Simulation summary

interstitial H in amorphous In-Hf-O with an In/Hf atomic ratio of 5/1, S4 (155-atom structural model) | HSE06 + transition-state theory with r2SCAN prefactors (remark: a learned potential made the glass; the activation energy is too high, to judge by measurements on In-Ga-Zn oxides) | log₁₀(D / cm² s⁻¹) in charge state +1 at 100 °C: -18.4 | log₁₀(D / cm² s⁻¹) in charge state +1 at 200 °C: -14.8 | log₁₀(D / cm² s⁻¹) in charge state +1 at 300 °C: -12.4 | log₁₀(D / cm² s⁻¹) in charge state +1 at 400 °C: -10.7
interstitial H in amorphous Sn-Zn-O with an Sn/Zn atomic ratio of 1/2, average of all samples | HISS + transition-state theory with r2SCAN prefactors (remark: a learned potential made the glass; the activation energy is too high, to judge by measurements on In-Ga-Zn oxides) | log₁₀(D / cm² s⁻¹) at 100 °C for EF = E_CBM, including trapping at q = -1: -20.1 | log₁₀(D / cm² s⁻¹) at 200 °C for EF = E_CBM, including trapping at q = -1: -16.1 | log₁₀(D / cm² s⁻¹) at 300 °C for EF = E_CBM, including trapping at q = -1: -13.4 | log₁₀(D / cm² s⁻¹) at 400 °C for EF = E_CBM, including trapping at q = -1: -11.6
interstitial H in amorphous In-Zn-O with an In/Zn atomic ratio of 1/3, S7 (153-atom structural model) | HISS + transition-state theory with r2SCAN prefactors (remark: a learned potential made the glass; the activation energy is too high, to judge by measurements) | log₁₀(D / cm² s⁻¹) in charge state +1 at 100 °C: -18.4 | log₁₀(D / cm² s⁻¹) in charge state +1 at 200 °C: -14.6 | log₁₀(D / cm² s⁻¹) in charge state +1 at 300 °C: -12.2 | log₁₀(D / cm² s⁻¹) in charge state +1 at 400 °C: -10.5
interstitial H in amorphous In-Sn-Zn-O with an In:Sn:Zn atomic ratio of 4:1:1, average of all samples | DD-PBE0 + transition-state theory with r2SCAN prefactors (remark: a learned potential made the glass; the activation energy is too high, to judge by measurements on In-Ga-Zn oxides) | log₁₀(D / cm² s⁻¹) in charge state +1 at 100 °C: -17.6 | log₁₀(D / cm² s⁻¹) in charge state +1 at 200 °C: -14.1 | log₁₀(D / cm² s⁻¹) in charge state +1 at 300 °C: -11.8 | log₁₀(D / cm² s⁻¹) in charge state +1 at 400 °C: -10.3
interstitial H in amorphous In-Ga-Mg-O with an In:Ga:Mg atomic ratio of 1:1:1, S2 (154-atom structural model) | HSE06 + transition-state theory with r2SCAN prefactors (remark: a learned potential made the glass; the activation energy is too high, to judge by measurements on In-Ga-Zn oxides) | log₁₀(D / cm² s⁻¹) at 100 °C for EF = E_CBM, including trapping at q = -1: -15.1 | log₁₀(D / cm² s⁻¹) at 200 °C for EF = E_CBM, including trapping at q = -1: -12.5 | log₁₀(D / cm² s⁻¹) at 300 °C for EF = E_CBM, including trapping at q = -1: -10.8 | log₁₀(D / cm² s⁻¹) at 400 °C for EF = E_CBM, including trapping at q = -1: -9.7
O-site vacancy in amorphous quaternary In–Ga–Zn–O, In:Ga:Zn = 1:1:4, S4 (156-atom structural model) | HISS + transition-state theory with r2SCAN prefactors (remark: a learned potential made the glass; not checked against measurements; corrected for the glass's own relaxation) | log₁₀(D / cm² s⁻¹) at 100 °C for EF = E_CBM, including trapping at q = 0: -31.9
interstitial H in non-crystalline Ga2O3, S6 (180-atom structural model) | r2SCAN + transition-state theory (remark: a learned potential made the glass; the activation energy is too high, to judge by measurements) | log₁₀(D / cm² s⁻¹) at 100 °C for EF = E_CBM, including trapping at q = -1: -22.5 | log₁₀(D / cm² s⁻¹) at 200 °C for EF = E_CBM, including trapping at q = -1: -18.1 | log₁₀(D / cm² s⁻¹) at 300 °C for EF = E_CBM, including trapping at q = -1: -15.2 | log₁₀(D / cm² s⁻¹) at 400 °C for EF = E_CBM, including trapping at q = -1: -13.2
interstitial H in amorphous In-Ga-Zn-O with an In:Ga:Zn atomic ratio of 2:1:1, S4 (171-atom structural model) | DD-PBE0 + transition-state theory with r2SCAN prefactors (remark: a learned potential made the glass; the activation energy is too high, to judge by measurements) | log₁₀(D / cm² s⁻¹) in charge state +1 at 100 °C: -16.7
interstitial H in amorphous In-W-Zn-O with an In:W:Zn atomic ratio of 3:1:2, S3 (155-atom structural model) | r2SCAN + transition-state theory (remark: a learned potential made the glass; the activation energy is too high, to judge by measurements on In-Ga-Zn oxides) | log₁₀(D / cm² s⁻¹) in charge state +1 at 100 °C: -18.1 | log₁₀(D / cm² s⁻¹) in charge state +1 at 200 °C: -14.6 | log₁₀(D / cm² s⁻¹) in charge state +1 at 300 °C: -12.4 | log₁₀(D / cm² s⁻¹) in charge state +1 at 400 °C: -10.8
interstitial H in loosely packed, low-density amorphous InGaZnO4 (5.53 g/cm³), S4 (168-atom structural model) | HISS + transition-state theory with r2SCAN prefactors (remark: a learned potential made the glass; the activation energy is too high, to judge by measurements; corrected for the glass's own relaxation) | log₁₀(D / cm² s⁻¹) at 100 °C for EF = E_CBM, including trapping at q = -1: -22.0 | log₁₀(D / cm² s⁻¹) at 200 °C for EF = E_CBM, including trapping at q = -1: -17.4 | log₁₀(D / cm² s⁻¹) at 300 °C for EF = E_CBM, including trapping at q = -1: -14.4 | log₁₀(D / cm² s⁻¹) at 400 °C for EF = E_CBM, including trapping at q = -1: -12.3
interstitial H in amorphous In-Si-Zn-O with an In:Si:Zn atomic ratio of 3:1:2, average of all samples | HSE06 (relaxed in HSE06) + transition-state theory with r2SCAN prefactors (remark: a learned potential made the glass; the activation energy is too high, to judge by measurements on In-Ga-Zn oxides) | log₁₀(D / cm² s⁻¹) at 100 °C for EF = E_CBM, including trapping at q = -1: -17.5 | log₁₀(D / cm² s⁻¹) at 200 °C for EF = E_CBM, including trapping at q = -1: -14.1 | log₁₀(D / cm² s⁻¹) at 300 °C for EF = E_CBM, including trapping at q = -1: -11.9 | log₁₀(D / cm² s⁻¹) at 400 °C for EF = E_CBM, including trapping at q = -1: -10.4
interstitial H in amorphous Sn-Zn-O with an Sn/Zn atomic ratio of 1/1, S3 (155-atom structural model) | HSE06 (relaxed in HSE06) + transition-state theory with r2SCAN prefactors (remark: a learned potential made the glass; the activation energy is too high, to judge by measurements on In-Ga-Zn oxides) | log₁₀(D / cm² s⁻¹) at 100 °C for EF = E_CBM, including trapping at q = -1: -16.2 | log₁₀(D / cm² s⁻¹) at 200 °C for EF = E_CBM, including trapping at q = -1: -13.2 | log₁₀(D / cm² s⁻¹) at 300 °C for EF = E_CBM, including trapping at q = -1: -11.3 | log₁₀(D / cm² s⁻¹) at 400 °C for EF = E_CBM, including trapping at q = -1: -10.0